DFT results

Crystal  Symmetry  System  Functional  Remark  Result
ordered SrS0.25Se0.75  Cmmm  -  HSE06 hybrid DFT  -  volume 30.0 Å³/atom
Ta2NbMo3  I4/mmm  -0.75% biaxial strain in the (001) plane  DFT (PBEsol)  -  density of states within about 0.4 eV of the Fermi level 0.710 states/eV per atom; energy relative to the unstrained cell 2.775 meV/atom; mean in-plane stress, positive in tension -3.490 GPa
Zr4Ru  R-3m  with the lattice vectors of Ti4Ru  DFT-LDA  -  density of states within about 0.2 eV of the Fermi level 0.685 states/eV per atom
HfCo2NiSi5  P3m1  -  r2SCAN meta-GGA  -  lattice constant a 3.845 Å; lattice constant c 9.695 Å; density 6.628 g/cm³; mean distance to the nearest neighbour 2.310 Å; shortest distance from Si to its first shell of neighbours 2.234 Å; longest distance from Si to its first shell of neighbours 2.857 Å
NiPd3Au3Al  C2  -  r2SCAN meta-GGA  doubtful  density of states within about 0.4 eV of the Fermi level 0.480 states/eV per atom
C12H8AgN5O3  C2  at a pressure of 4.5 GPa  DFT-LDA  -  mean electron effective mass 1.77 m_e
NaLi3O4  P1  P1 order  DFT-LDA  doubtful: it includes the strain energy of another functional's geometry  formation energy -1.49 eV/atom
HfZrO4  Cmmm  +0.75% shear strain between [100] and [001]  HSE06 hybrid DFT  -  computed smallest direct gap 5.337 eV; hole mass (harmonic mean over directions) 1.846 m_e; energy relative to the unstrained cell 0.249 meV/atom; shear stress 0.838 GPa
AgSn  R-3m  -  r2SCAN meta-GGA  -  density 8.603 g/cm³; mean distance to the nearest neighbour 2.953 Å; lattice constant a 3.373 Å; lattice constant c 13.32 Å; shortest distance from Sn to another atom 2.953 Å
WHf2SSe5  Cm  with the lattice vectors of VHf2SSe5  HSE06+D3(BJ)  -  computed band gap 0.00 eV
BIT (Bi4Ti3O12)  I4/mmm  at a pressure of 7.5 GPa  TASK  -  computed smallest direct gap 3.428 eV
CaS2C2O6F6  R-3  (0001) plane strained biaxially by +2.4%, remaining dimensions unchanged  HSE06+D3(BJ)  -  computed smallest direct gap 8.603 eV
La3Y2GaO9  P3m1  -  M11  -  computed smallest direct gap 8.262 eV
Co2Pt3Ni2  R3m  -  EAM (force field)  without LO-TO splitting  highest zone-center phonon frequency 294 cm-1
cadmium zirconate (CdZrO3)  Pnma  at a pressure of 20 GPa  DD-RSH-CAM  -  computed band gap 5.60 eV
Mg2FeCu3  R-3m  -  r2SCAN meta-GGA  not the ground state  net magnetic moment 0.44 μB/atom
Sr2TeI2  R-3m  -  r2SCAN+rVV10  -  hole mass (harmonic mean over directions) 0.668 m_e
KRhSe2  R-3m  -  DFT-LDA  -  volume 21.7 Å³/atom
TiVFeCo  F-43m  -0.8% biaxial strain in the (001) plane  MACE-MPA-0 (machine-learned potential)  -  volume 12.4 Å³/atom
B4BiAsSb2  Amm2  -  r2SCAN meta-GGA  -  formation energy 0.40 eV/atom
Cu6Hf2TaAs6  P-31m  biaxially strained by -3% in the (11-20) plane  optPBE-vdW  -  density of states within about 0.4 eV of the Fermi level 0.396 states/eV per atom; energy relative to the unstrained cell 14.81 meV/atom; mean in-plane stress, positive in tension -4.622 GPa
CaLaCo4As4  P4/mmm  -  DFT-LDA  doubtful: it includes the strain energy of another functional's geometry  formation energy -0.70 eV/atom
SnC9Si2  P-4m2  uniaxial strain ∥ [110]: +2.4%  PET-MAD-S 1.6 (machine-learned potential)  -  volume 8.7 Å³/atom
HgCd3S2Se2  R3m  -  DFT (PBEsol)  -  formation energy -0.49 eV/atom